crystal & symmetry & method & permittivity at 633 nm (ε1) & permittivity at 633 nm (ε2) \\
\hline
Sr$_{2}$InBi$_{4}$ & I4/mmm & r2SCAN+rVV10 & -12 & 12 \\
SrGe$_{2}$ & R$\bar{3}$m & r²SCAN & 19 & 12 \\
Ba$_{2}$Pd$_{4}$Al$_{3}$ & Cmce & r²SCAN & -3.3 & 12 \\
V$_{4}$GaAl & P4/mmm & r²SCAN & 11 & 23 \\